Calculated properties

Crystal & Symmetry & System & Functional & Remark & Formation energy [eV] \\
\hline
Al₂GaP₂Sb & P3m1 & neutral Sb antisite on the Ga site (SbGa), pure-element reservoirs, 24-atom supercell & DFT (PBEsol) & doubtful & 2.1 \\
rutile-type IrO₂ & - & neutral O self-interstitial (Oᵢ), O-rich limit, 24-atom supercell & DFT (PBEsol) & - & 3.6 \\
ordered SnS₁.₂₅Se₀.₇₅ & Cm & neutral vacant S site (VS) (site 2 of 4), pure-element reservoirs, 24-atom supercell & PET-OMat-S (machine-learned potential) & - & 1.3 \\
TiCu6Al & Pmm2 & neutral Al-on-Ti antisite, 32-atom cell, from the pure elements & r2SCAN meta-GGA & doubtful: it includes the strain energy of another functional's geometry & -0.6 \\
TaSiC2 & R3m & neutral C vacancy (next to 3 Si and 1 Ta), 28-atom cell, from the pure elements & r2SCAN meta-GGA & - & 1.8 \\
Ge7Si3 & R3m & neutral Ge vacancy (site 5 of 7), 30-atom cell, Si-rich & DFT (PBEsol) & doubtful & 2.3 \\
ordered Sb₂Te₂.₅Se₀.₅ & P1 & neutral Se antisite on the Te site (SeTe) (site 5 of 5), pure-element reservoirs, 30-atom supercell & MACE-MPA-0+D3(BJ) (machine-learned potential) & - & -0.2 \\
InNa3O2 & Pmmm & neutral In vacancy, 24-atom cell, from the pure elements & r2SCAN meta-GGA & - & 0.7 \\
Al₂Ga₃As₂Sb₃ & Cm & neutral vacant Al site (VAl) (next to 3 As and 1 Sb), pure-element reservoirs, 30-atom supercell & PBE+D3(BJ) & doubtful: it includes the strain energy of another functional's geometry & 3.1 \\
LiBr & I4/mmm & neutral vacant Br site (VBr), +2% biaxial (001) strain, 32-atom supercell, Br-rich conditions & MACE-MPA-0+D3(BJ) (machine-learned potential) & - & 3.3 \\
HfSSe & P6̄m2 & neutral S self-interstitial (Sᵢ), pure-element reservoirs, 24-atom supercell & PET-MAD-S 1.6 (machine-learned potential) & doubtful: it includes the strain energy of another functional's geometry & 0.6 \\
Al₂Zr₅C₃ & C2/m & neutral vacant C site (VC) (site 2 of 2), pure-element reservoirs, 30-atom supercell & PET-OMat-S (machine-learned potential) & - & 2.8 \\
ordered ZnSe₀.₂₅Te₀.₇₅ & Amm2 & neutral vacant Te site (VTe) (site 2 of 2), pure-element reservoirs, 32-atom supercell & DFT (PBEsol) & - & 3.0 \\
BaAl4 & I4/mmm & neutral Al vacancy (5-fold site), 45-atom cell, Al-rich & DFT (PBEsol) & doubtful & 1.3 \\
ordered GaP₀.₂As₀.₈ & Cm & neutral vacant As site (VAs) (site 1 of 4), pure-element reservoirs, 30-atom supercell & WC & - & 3.1 \\
W3MoSi8 & P2/m & neutral Si vacancy (site 3 of 4), 24-atom cell, from the pure elements & DFT (PBEsol) & - & 3.0 \\